Compound	Symmetry	Case	Functional	Remark	Result	experiment
Au3Ag4Sn2	C2/m, #12	(100) facet, d_slab = 8.9 Å	r2SCAN+SOC	-	WF 4.51 eV	-
Ca5Ir3O12	P-62m, #189	Hf replacing Ca (7-fold site), on 1 of 10 sublattice sites	DFT-PBEsol	doubtful: the average over energy may be far from the value at the Fermi level itself, and can even change the other way	near-Fermi-level density of states (DOS, window half-width ≈ 0.4 eV) 0.470 states/eV per atom	-
Ru2NiCuAl4	I4mm, #107	(100) facet, d_slab = 8.0 Å	r2SCAN+rVV10	doubtful: it includes the strain energy of another functional's geometry	E_surf 2.34 J/m^2	-
Mg2YPd4Al	R-3m, #166	(11-20) facet, d_slab = 4.5 Å	DFT-HSE06	-	WF 3.55 eV	-
TaNb2Se6H3	Cm	-	rVV10	-	volume 17.4 Å3/atom	-
Pd3Ag8	C2/m, #12	(100) facet, d_slab = 8.6 Å	DFT-r2SCAN	-	mean distance to the closest neighbouring atom 2.786 Å; extent of the slab's atomic coordinates along the surface normal 8.034 Å; minimum interatomic distance 2.765 Å	-
delafossite AgInO2	R-3m, #166	Zr replacing In, on 1 of 7 sublattice sites	DFT-PBEsol	-	substitution energy -4.33 eV	-
NaBa2O6I	I4/mmm, #139	F replacing O, on 1 of 18 sublattice sites	MS0	doubtful: it includes the strain energy of another functional's geometry	substitution energy -0.46 eV	-
AgInGeS4	I-4, #82	P replacing S, on 1 of 20 sublattice sites	DFT-PBEsol	-	substitution energy 1.76 eV	-
Ba2Ag2Cu2SeS3	Cm, #8	-	r2SCAN+SOC	-	heat of formation -1.06 eV/atom	-
Mn4Fe2PbSi	P-4m2, #115	-	SOGGA11	doubtful	total magnetic moment per atom 0.52 Bohr magnetons per atom	-
WPt6Ni	P4/mmm, #123	-	DFT-r2SCAN	-	near-Fermi-level density of states (DOS, window half-width ≈ 0.4 eV) 0.777 states/eV per atom	-
Rb2KNbO4	I-42m, #121	neutral K-site vacancy, 40-atom supercell, elemental reference states	MACE-MPA-0+D3(BJ) (machine-learned potential)	-	E_form 2.60 eV	-
In2AlGaSe6	P1, #1	-	SCAN	doubtful: it includes the strain energy of another functional's geometry	heat of formation -0.71 eV/atom	-
V2Pd3	Cmcm	(110) surface, 8.9 Å film	MEAM (force field)	-	E_surf 2.30 J/m^2	-
trirutile ZnTa2O6	-	-	DFT-PBEsol	-	static k value 40.1	ZnTa2O6 (Pbcn): static permittivity = 38 (ceramic, at microwave frequency)
Ru5Ni2	R-3m, #166	(10-11) facet, d_slab = 11.4 Å	DFT-r2SCAN	-	E_surf 2.65 J/m^2	-
Ir3Cu	C2/m	neutral Cu vacancy, 36-atom cell	DFT-r2SCAN	-	mean radial displacement of the defect's first coordination shell (positive outward) -0.030 Å; largest host-atom relaxation distance 0.049 Å	-
PdAu3Cu2In3	P-62m, #189	neutral interstitial B atom, 27-atom supercell, elemental reference states	PET-MAD-S 1.6 (machine-learned potential)	-	E_form 1.46 eV	-
Ti8Sn	I4/mmm, #139	neutral Ti-site vacancy (next to 2 Sn and 10 Ti), 27-atom supercell	r2SCAN+SOC	-	near-Fermi-level density of states (DOS, window half-width ≈ 0.4 eV) 1.170 states/eV per atom	-
Co4Pt4Ni	I4/mmm	-	vdW-DF-C09	-	total magnetic moment per atom 0.97 Bohr magnetons per atom	-
In2Ga3As4Sb	I-4m2, #119	neutral Sb antisite on the Ga site (site 2 of 2), 30-atom supercell, elemental reference states	DFT-PBEsol	-	E_form 2.03 eV	-
Ba2Pd3AuIn4	C222, #21	La replacing Ba, on 1 of 6 sublattice sites	DFT-PBEsol	-	near-Fermi-level density of states (DOS, window half-width ≈ 0.4 eV) 0.599 states/eV per atom	-
2H-MoS2	P63/mmc	Cu substituting for Mo, 12.5% Cu	DD-PBE0	doubtful	net magnetic moment of the simulation cell (spin only) 1 μ_B	-
Cd5Se4Te	I-4	(100) surface, 14.6 Å film	PET-OMat-S (machine-learned potential)	-	E_surf 0.49 J/m^2	-
Ba2CuO4	I4/mmm, #139	-	r2SCAN+D3(BJ)-ATM	-	volume 14.7 Å3/atom	-
CaMnIrGe2	I-4m2, #119	(100) facet, d_slab = 6.0 Å	HISS	-	WF 3.86 eV	-
WCu4	Pm, #6	neutral Cu-site vacancy (next to 8 Cu and 2 W), Cu-rich limit, 30-atom supercell	DFT-PBEsol	-	E_form 0.45 eV	-
ZrNb2N	P4/nmm, #129	(100) facet, d_slab = 6.6 Å	DFT-HSE06	-	calculated bandgap energy 0.00 eV	-
Pd2Si	P-62m, #189	Re replacing Si (site 2 of 2), dopant: Re, 16.7%	SCAN	-	near-Fermi-level density of states (DOS, window half-width ≈ 0.4 eV) 0.367 states/eV per atom	-
Pb3Zn2S2Te3	Cm	(010) surface, 6.1 Å film	HISS+SOC	-	calculated min. direct gap 0.828 eV	-
Be3ZnCd2Se3Te3	P31m, #157	(10-10) facet, d_slab = 18.3 Å	revTPSS	doubtful: it includes the strain energy of another functional's geometry	E_surf 0.26 J/m^2	-